First-principles data

According to RPBE at r2SCAN's lattice, Zr on Al's site next to interstitial H in wurtzite AlN in P63mc (charge -1, Cs symmetry) has a mean H–Al distance (defect H to 2 Al neighbours) of 1.781 Å.